Computed values

HSE06 (partly with r2SCAN force constants) + T-matrix and Boltzmann transport gives substitutional Sb on the Al site (Sb$_\text{Al}$) in wurtzite aluminium nitride (defect charge +2, concentration 1e20 cm⁻³, carrier-phonon scattering not included) (remark: the same calculation in r2SCAN missed its lab check on dopants that give free carriers; the defect's scattering is probably a little low) a mean defect-induced phonon scattering rate at 2 THz of 2.3 ns⁻¹, a mean defect-induced phonon scattering rate at 3 THz of 23 ns⁻¹, a mean defect-induced phonon scattering rate at 4 THz of 220 ns⁻¹, a mean defect-induced phonon scattering rate at 6 THz of 140 ns⁻¹, a mean defect-induced phonon scattering rate at 8 THz of 94 ns⁻¹ and a mean defect-induced phonon scattering rate at 12 THz of 90 ns⁻¹.
r2SCAN + T-matrix and Boltzmann transport gives Ce on Mg's site in MgO (space group Fm-3m) (charge +2, no free-carrier scattering, 1e20 defects/cm³) (remark: this method missed its lab check on dopants that give free carriers; the defect's scattering is probably a little low) a mean defect-induced phonon scattering rate at 2 THz of 2.9 ns⁻¹, a mean defect-induced phonon scattering rate at 3 THz of 32 ns⁻¹, a mean defect-induced phonon scattering rate at 4 THz of 390 ns⁻¹, a mean defect-induced phonon scattering rate at 6 THz of 120 ns⁻¹, a mean defect-induced phonon scattering rate at 8 THz of 150 ns⁻¹ and a mean defect-induced phonon scattering rate at 12 THz of 230 ns⁻¹.
HSE06 (partly with r2SCAN force constants) + T-matrix and Boltzmann transport predicts that substitutional Sc on the Zn site (Sc$_\text{Zn}$) in wurtzite zinc(II) oxide (defect charge +1, concentration 1e20 cm⁻³, carrier-phonon scattering not included) (remark: the same calculation in r2SCAN missed its lab check on dopants that give free carriers; the defect's scattering is probably a little low) has a mean defect-induced phonon scattering rate at 1.5 THz of 1.2 ns⁻¹, a mean defect-induced phonon scattering rate at 2 THz of 3.2 ns⁻¹, a mean defect-induced phonon scattering rate at 3 THz of 19 ns⁻¹ and a mean defect-induced phonon scattering rate at 4 THz of 14 ns⁻¹.
PBEsol (partly with r2SCAN force constants) + T-matrix and Boltzmann transport predicts that Fe on Ge's site in zinc-blende GeSi (space group F-43m) (ordered model, neutral, 1e20 defects/cm³) (remark: the same calculation in r2SCAN missed its lab check; from a small supercell, whose images affect the defect strongly; the real, disordered material conducts heat much less well) has a mean defect-induced phonon scattering rate at 0.5 THz of 0.021 ns⁻¹, a mean defect-induced phonon scattering rate at 1 THz of 0.35 ns⁻¹, a mean defect-induced phonon scattering rate at 1.5 THz of 1.8 ns⁻¹, a mean defect-induced phonon scattering rate at 2 THz of 7.6 ns⁻¹, a mean defect-induced phonon scattering rate at 3 THz of 44 ns⁻¹ and a mean defect-induced phonon scattering rate at 4 THz of 49 ns⁻¹.
r2SCAN + T-matrix and Boltzmann transport gives As in an interstitial position (As$_\text{i}$) in diamond cubic elemental silicon (defect charge +1, concentration 1e20 cm⁻³, carrier-phonon scattering not included) (remark: this method missed its lab check on dopants that give free carriers) a mean defect-induced phonon scattering rate at 1 THz of 0.66 ns⁻¹, a mean defect-induced phonon scattering rate at 1.5 THz of 5.5 ns⁻¹, a mean defect-induced phonon scattering rate at 2 THz of 150 ns⁻¹, a mean defect-induced phonon scattering rate at 3 THz of 280 ns⁻¹, a mean defect-induced phonon scattering rate at 4 THz of 190 ns⁻¹ and a mean defect-induced phonon scattering rate at 6 THz of 160 ns⁻¹.
HSE06 (partly with r2SCAN force constants) + T-matrix and Boltzmann transport predicts that substitutional Li (Li$_\text{C}$) in diamond (carbon) (charge state +1, 2 unpaired electrons, off-center Li, free-carrier scattering neglected, defect concentration 1 × 10²⁰ cm⁻³) (remark: the same calculation in r2SCAN missed its lab check on dopants that give free carriers; leaves out scattering by the defect's spin or reorientation; from a small supercell, whose images affect the defect strongly; rough, as a distortion around the defect is nearly unstable) has a mean defect-induced phonon scattering rate at 4 THz of 0.62 ns⁻¹, a mean defect-induced phonon scattering rate at 6 THz of 11 ns⁻¹, a mean defect-induced phonon scattering rate at 8 THz of 16 ns⁻¹, a mean defect-induced phonon scattering rate at 12 THz of 250 ns⁻¹, a mean defect-induced phonon scattering rate at 16 THz of 160 ns⁻¹ and a mean defect-induced phonon scattering rate at 24 THz of 110 ns⁻¹.
PBEsol (partly with r2SCAN force constants) + T-matrix and Boltzmann transport gives Ta in an interstitial position (Ta$_\text{i}$) in c-boron monoarsenide (defect charge +1, concentration 1e20 cm⁻³, carrier-phonon scattering not included) (remark: the same calculation in r2SCAN missed its lab check on dopants that give free carriers; from a small supercell, whose images affect the defect strongly) a mean defect-induced phonon scattering rate at 1.5 THz of 7.2 ns⁻¹, a mean defect-induced phonon scattering rate at 2 THz of 37 ns⁻¹, a mean defect-induced phonon scattering rate at 3 THz of 280 ns⁻¹, a mean defect-induced phonon scattering rate at 4 THz of 180 ns⁻¹, a mean defect-induced phonon scattering rate at 6 THz of 140 ns⁻¹ and a mean defect-induced phonon scattering rate at 8 THz of 100 ns⁻¹.
PBEsol (partly with r2SCAN force constants) + T-matrix and Boltzmann transport gives Fe on Si's site in 4H-SiC (space group P63mc) (4H polytype, hexagonal (h) Si site, neutral, 1e20 defects/cm³) (remark: the same calculation in r2SCAN missed its lab check; from a small supercell, whose images affect the defect strongly) a mean defect-induced phonon scattering rate at 2 THz of 0.15 ns⁻¹, a mean defect-induced phonon scattering rate at 3 THz of 0.90 ns⁻¹, a mean defect-induced phonon scattering rate at 4 THz of 4.0 ns⁻¹, a mean defect-induced phonon scattering rate at 6 THz of 110 ns⁻¹, a mean defect-induced phonon scattering rate at 8 THz of 100 ns⁻¹ and a mean defect-induced phonon scattering rate at 12 THz of 72 ns⁻¹.
r2SCAN + T-matrix and Boltzmann transport predicts that interstitial Cu in diamond-cubic Ge (space group Fd-3m) (charge +1, no free-carrier scattering, 1e20 defects/cm³) (remark: this method missed its lab check on dopants that give free carriers; rough, as an atom is too loosely held to be harmonic) has a mean defect-induced phonon scattering rate at 0.5 THz of 0.015 ns⁻¹, a mean defect-induced phonon scattering rate at 1 THz of 42 ns⁻¹, a mean defect-induced phonon scattering rate at 1.5 THz of 2.5 ns⁻¹, a mean defect-induced phonon scattering rate at 2 THz of 27 ns⁻¹, a mean defect-induced phonon scattering rate at 3 THz of 47 ns⁻¹ and a mean defect-induced phonon scattering rate at 4 THz of 21 ns⁻¹.
PBEsol (partly with r2SCAN force constants) + T-matrix and Boltzmann transport predicts that substitutional Hf on the In site (Hf$_\text{In}$) in bixbyite indium sesquioxide (space group Ia$\bar{3}$, No. 206) (In position of site symmetry C2, defect charge +1, defect density 1E20/cm³, electron-phonon scattering not included) (remark: the same calculation in r2SCAN missed its lab check on dopants that give free carriers; the defect's scattering is probably a little low) has a mean defect-induced phonon scattering rate at 0.5 THz of 0.0078 ns⁻¹, a mean defect-induced phonon scattering rate at 1 THz of 0.14 ns⁻¹, a mean defect-induced phonon scattering rate at 1.5 THz of 0.82 ns⁻¹, a mean defect-induced phonon scattering rate at 2 THz of 3.2 ns⁻¹, a mean defect-induced phonon scattering rate at 3 THz of 20 ns⁻¹ and a mean defect-induced phonon scattering rate at 4 THz of 26 ns⁻¹.
HSE06 (partly with r2SCAN force constants) + T-matrix and Boltzmann transport gives substitutional Mg on the In site (Mg$_\text{In}$) in ZnInGaO$_{4}$ (IGZO) (space group R3m, No. 160) (ordered approximant, net defect charge +1 e, 1×10²⁶ defects/m³, e-ph scattering omitted) (remark: the same calculation in r2SCAN missed its lab check on dopants that give free carriers; the defect's scattering is probably a little low; the real, disordered material conducts heat much less well) a mean defect-induced phonon scattering rate at 0.5 THz of 0.065 ns⁻¹, a mean defect-induced phonon scattering rate at 1 THz of 1.0 ns⁻¹, a mean defect-induced phonon scattering rate at 1.5 THz of 6.1 ns⁻¹, a mean defect-induced phonon scattering rate at 2 THz of 17 ns⁻¹, a mean defect-induced phonon scattering rate at 3 THz of 63 ns⁻¹ and a mean defect-induced phonon scattering rate at 4 THz of 97 ns⁻¹.
HSE06 (partly with r2SCAN force constants) + T-matrix and Boltzmann transport gives substitutional In on the Al site (In$_\text{Al}$) in zinc-blende aluminium arsenide (neutral charge state, defect density 1×10²⁰ cm⁻³) (remark: the same calculation in r2SCAN missed its lab check) a mean defect-induced phonon scattering rate at 0.5 THz of 0.025 ns⁻¹, a mean defect-induced phonon scattering rate at 1 THz of 0.66 ns⁻¹, a mean defect-induced phonon scattering rate at 1.5 THz of 10 ns⁻¹, a mean defect-induced phonon scattering rate at 2 THz of 170 ns⁻¹, a mean defect-induced phonon scattering rate at 3 THz of 46 ns⁻¹ and a mean defect-induced phonon scattering rate at 4 THz of 39 ns⁻¹.
HSE06 (partly with r2SCAN force constants) + T-matrix and Boltzmann transport gives substitutional Sn on the Zr site (Sn$_\text{Zr}$) in m-zirconium oxide (neutral charge state, defect density 1×10²⁰ cm⁻³) (remark: the same calculation in r2SCAN missed its lab check; the host's anharmonic force constants fit less well than usual) a mean defect-induced phonon scattering rate at 1.5 THz of 1.6 ns⁻¹, a mean defect-induced phonon scattering rate at 2 THz of 7.0 ns⁻¹, a mean defect-induced phonon scattering rate at 3 THz of 62 ns⁻¹, a mean defect-induced phonon scattering rate at 4 THz of 40 ns⁻¹, a mean defect-induced phonon scattering rate at 6 THz of 24 ns⁻¹ and a mean defect-induced phonon scattering rate at 8 THz of 40 ns⁻¹.
HSE06 (partly with r2SCAN force constants) + T-matrix and Boltzmann transport gives P in an interstitial position (P$_\text{i}$) in cubic boron nitride (defect charge +3, concentration 1e20 cm⁻³, carrier-phonon scattering not included) (remark: the same calculation in r2SCAN missed its lab check on dopants that give free carriers; the defect's scattering is probably a little low; from a small supercell, whose images affect the defect strongly) a mean defect-induced phonon scattering rate at 3 THz of 0.72 ns⁻¹, a mean defect-induced phonon scattering rate at 4 THz of 2.5 ns⁻¹, a mean defect-induced phonon scattering rate at 6 THz of 17 ns⁻¹, a mean defect-induced phonon scattering rate at 8 THz of 83 ns⁻¹, a mean defect-induced phonon scattering rate at 12 THz of 300 ns⁻¹ and a mean defect-induced phonon scattering rate at 16 THz of 220 ns⁻¹.
PBEsol (partly with r2SCAN force constants) + T-matrix and Boltzmann transport gives substitutional N on the P site (N$_\text{P}$) in cubic aluminium phosphide (neutral charge state, defect density 1×10²⁰ cm⁻³) (remark: the same calculation in r2SCAN missed its lab check) a mean defect-induced phonon scattering rate at 1 THz of 0.033 ns⁻¹, a mean defect-induced phonon scattering rate at 1.5 THz of 0.25 ns⁻¹, a mean defect-induced phonon scattering rate at 2 THz of 1.3 ns⁻¹, a mean defect-induced phonon scattering rate at 3 THz of 14 ns⁻¹, a mean defect-induced phonon scattering rate at 4 THz of 58 ns⁻¹ and a mean defect-induced phonon scattering rate at 6 THz of 170 ns⁻¹.
PBEsol (partly with r2SCAN force constants) + T-matrix and Boltzmann transport gives In on Al's site in α-Al2O3 (space group R-3c) (charge -2, In relaxed off the site, no free-carrier scattering, 1e20 defects/cm³) (remark: the same calculation in r2SCAN missed its lab check on dopants that give free carriers; the defect's scattering is probably a little low) a mean defect-induced phonon scattering rate at 2 THz of 4.1 ns⁻¹, a mean defect-induced phonon scattering rate at 3 THz of 220 ns⁻¹, a mean defect-induced phonon scattering rate at 4 THz of 350 ns⁻¹, a mean defect-induced phonon scattering rate at 6 THz of 180 ns⁻¹, a mean defect-induced phonon scattering rate at 8 THz of 210 ns⁻¹ and a mean defect-induced phonon scattering rate at 12 THz of 270 ns⁻¹.
PBEsol (partly with r2SCAN force constants) + T-matrix and Boltzmann transport gives substitutional Cl on the As site (Cl$_\text{As}$) in zinc-blende gallium(III) arsenide (space group F$\bar{4}$3m, No. 216) (defect charge +2, concentration 1e20 cm⁻³, carrier-phonon scattering not included) (remark: the same calculation in r2SCAN missed its lab check on dopants that give free carriers; the defect's scattering is probably a little low) a mean defect-induced phonon scattering rate at 0.5 THz of 0.16 ns⁻¹, a mean defect-induced phonon scattering rate at 1 THz of 3.7 ns⁻¹, a mean defect-induced phonon scattering rate at 1.5 THz of 57 ns⁻¹, a mean defect-induced phonon scattering rate at 2 THz of 46 ns⁻¹, a mean defect-induced phonon scattering rate at 3 THz of 67 ns⁻¹ and a mean defect-induced phonon scattering rate at 4 THz of 110 ns⁻¹.
PBEsol (partly with r2SCAN force constants) + T-matrix and Boltzmann transport predicts that substitutional Li on the Ga site (Li$_\text{Ga}$) in monoclinic gallia (tetrahedrally coordinated Ga site, charge state -2, free-carrier scattering neglected, defect concentration 1 × 10²⁰ cm⁻³) (remark: the same calculation in r2SCAN missed its lab check on dopants that give free carriers; the defect's scattering is probably a little low; the change in the bonds probably reaches beyond the atoms calculated; the longest shear waves are probably too slow) has a mean defect-induced phonon scattering rate at 1 THz of 0.47 ns⁻¹.
r2SCAN + T-matrix and Boltzmann transport predicts that substitutional C on the Sb site (C$_\text{Sb}$) in B3 aluminium antimonide (defect charge -1, concentration 1e20 cm⁻³, carrier-phonon scattering not included) (remark: this method missed its lab check on dopants that give free carriers; the defect's scattering is probably a little low) has a mean defect-induced phonon scattering rate at 0.5 THz of 0.075 ns⁻¹, a mean defect-induced phonon scattering rate at 1 THz of 1.5 ns⁻¹, a mean defect-induced phonon scattering rate at 1.5 THz of 13 ns⁻¹, a mean defect-induced phonon scattering rate at 2 THz of 52 ns⁻¹ and a mean defect-induced phonon scattering rate at 3 THz of 150 ns⁻¹.
r2SCAN + T-matrix and Boltzmann transport predicts that Al on Sn's site in rutile SnO2 (space group P42/mnm) (charge -1, no free-carrier scattering, 1e20 defects/cm³) (remark: this method missed its lab check on dopants that give free carriers; the defect's scattering is probably a little low) has a mean defect-induced phonon scattering rate at 1.5 THz of 0.90 ns⁻¹, a mean defect-induced phonon scattering rate at 2 THz of 2.8 ns⁻¹, a mean defect-induced phonon scattering rate at 3 THz of 14 ns⁻¹, a mean defect-induced phonon scattering rate at 4 THz of 41 ns⁻¹, a mean defect-induced phonon scattering rate at 6 THz of 82 ns⁻¹ and a mean defect-induced phonon scattering rate at 8 THz of 95 ns⁻¹.
HSE06 (partly with r2SCAN force constants) + T-matrix and Boltzmann transport predicts that substitutional Sn on the Hf site (Sn$_\text{Hf}$) in baddeleyite-type hafnium dioxide (defect charge -2, concentration 1e20 cm⁻³, carrier-phonon scattering not included) (remark: the same calculation in r2SCAN missed its lab check on dopants that give free carriers; the defect's scattering is probably a little low; the host's anharmonic force constants fit less well than usual) has a mean defect-induced phonon scattering rate at 1.5 THz of 5.2 ns⁻¹, a mean defect-induced phonon scattering rate at 2 THz of 17 ns⁻¹, a mean defect-induced phonon scattering rate at 3 THz of 52 ns⁻¹, a mean defect-induced phonon scattering rate at 4 THz of 64 ns⁻¹, a mean defect-induced phonon scattering rate at 6 THz of 80 ns⁻¹ and a mean defect-induced phonon scattering rate at 8 THz of 130 ns⁻¹.
PBEsol (partly with r2SCAN force constants) + T-matrix and Boltzmann transport gives Sn on Zn's site in zinc-blende ZnSe (space group F-43m) (charge +2, no free-carrier scattering, 1e20 defects/cm³) (remark: the same calculation in r2SCAN missed its lab check on dopants that give free carriers; the defect's scattering is probably a little low; the change in the bonds probably reaches beyond the atoms calculated) a mean defect-induced phonon scattering rate at 0.5 THz of 0.044 ns⁻¹, a mean defect-induced phonon scattering rate at 1 THz of 0.94 ns⁻¹, a mean defect-induced phonon scattering rate at 1.5 THz of 12 ns⁻¹, a mean defect-induced phonon scattering rate at 2 THz of 61 ns⁻¹ and a mean defect-induced phonon scattering rate at 3 THz of 18 ns⁻¹.
HSE06 (partly with r2SCAN force constants) + T-matrix and Boltzmann transport predicts that substitutional Sb on the Be site (Sb$_\text{Be}$) in wurtzite beryllia (space group P6$_{3}$mc, No. 186) (defect charge +1, concentration 1e20 cm⁻³, carrier-phonon scattering not included) (remark: the same calculation in r2SCAN missed its lab check on dopants that give free carriers; the defect's scattering is probably a little low) has a mean defect-induced phonon scattering rate at 3 THz of 400 ns⁻¹, a mean defect-induced phonon scattering rate at 4 THz of 59 ns⁻¹, a mean defect-induced phonon scattering rate at 6 THz of 70 ns⁻¹, a mean defect-induced phonon scattering rate at 8 THz of 120 ns⁻¹, a mean defect-induced phonon scattering rate at 12 THz of 160 ns⁻¹ and a mean defect-induced phonon scattering rate at 16 THz of 190 ns⁻¹.
PBEsol (partly with r2SCAN force constants) + T-matrix and Boltzmann transport predicts that substitutional Fe on the In site (Fe$_\text{In}$) in zinc-blende indium(III) phosphide (space group F$\bar{4}$3m, No. 216) (neutral defect with 5 unpaired electrons, concentration 1 × 10²⁰ cm⁻³) (remark: the same calculation in r2SCAN missed its lab check; leaves out scattering by the defect's spin or reorientation) has a mean defect-induced phonon scattering rate at 0.5 THz of 0.039 ns⁻¹, a mean defect-induced phonon scattering rate at 1 THz of 1.1 ns⁻¹, a mean defect-induced phonon scattering rate at 1.5 THz of 9.7 ns⁻¹, a mean defect-induced phonon scattering rate at 2 THz of 45 ns⁻¹ and a mean defect-induced phonon scattering rate at 3 THz of 49 ns⁻¹.